Formula; Symmetry; System; Method; Calculated minimum direct energy gap [eV]
BrCl3W; C2/m, no. 12; under 2 GPa; EV93; 0.381
AsSbSeTe2; R3m, no. 160; -; HSE06+D3(BJ); 0.303